Computed values

ωB97M-V/SMD//B3LYP-D4 run on breaking of the Si-N bond by HF2⁻(aq) in SiN_x modeled as the cluster Si(NH2)2(OH)-NHSiH3, 6 further explicit waters, etchant at 1 mol/L, associative path (remark: this method missed its lab check) finished: product complex (PC) electronic energy relative to infinitely separated reactants = -133.7 kJ/mol
ωB97M-V/SMD//B3LYP-D4 run on NH3-assisted aqueous-phase reaction Ge(GeH3)2(OH)-GeH3 + H2O (Ge–Ge cleavage, Ge cluster model), 3 further explicit waters, etchant at 1 mol/L, associative path (remark: this method missed its lab check) finished: product complex (PC) electronic energy relative to infinitely separated reactants = -33.0 kJ/mol
ωB97M-V/SMD//B3LYP-D4 run on aqueous-phase scission of the hafnium–oxygen bond in Hf(OH)3-OHf(OH)3 (a molecular model for HfO2) by HF, no further explicit waters, etchant at 1 mol/L, a path on which the metal first binds the new group (remark: this method missed its lab check; includes the metal's uptake of water; the metal may hold too few waters; forms with a further bridge, which can be much lower, were left out) finished: product complex (PC) electronic energy relative to infinitely separated reactants = -70.7 kJ/mol
ωB97M-V/SMD//B3LYP-D4 run on aqueous-phase B–N bond cleavage of B(NH2)2–NHB(NH2)2 via acid hydrolysis with the H3O⁺ cation (cluster model of boron nitride), 3 further explicit waters, etchant at 1 mol/L, associative path (remark: this method missed its lab check) finished: product complex (PC) electronic energy relative to infinitely separated reactants = -118.7 kJ/mol